Simulation summary

We ran HSE06 on scandium substituting for hafnium in monoclinic hafnium dioxide in P2_1/c (charge 0, spin 1/2, about C1 symmetry, nucleus: O with 3 Hf at 2.04 to 2.19 Å, 2.7 Å from the atom with the most spin) (remark: a lower, rearranged state exists; the sign means little, as η is near 1) and found that its quadrupole coupling eQVzz/h of ¹⁷O is -1.48 MHz and its field-gradient asymmetry η is 0.95.
When interstitial F next to interstitial F in α-quartz SiO2 in P3221 (charge -1, spin 1/2, about C1 symmetry, nucleus: O with 2 Si at 1.66 to 1.85 Å, with the most spin) is calculated with r²SCAN on HSE06 geometries (remark: this charge is never the stable one; HSE06, which gave the structure, may spread the hole too far; the sign means little, as η is near 1), the quadrupole coupling eQVzz/h of ¹⁷O is -7.12 MHz.
We ran HSE06 on Si on Al's site next to a vacancy of O in α-Al2O3 in R-3c (charge -2, spin 1/2, about C1 symmetry, nucleus: O with 3 Al at 1.78 to 1.85 Å, 2.37 Å from the atom with the most spin) (remark: the sign means little, as η is near 1) and found that its quadrupole coupling eQVzz/h of ¹⁷O is -2.28 MHz and its field-gradient asymmetry η is 1.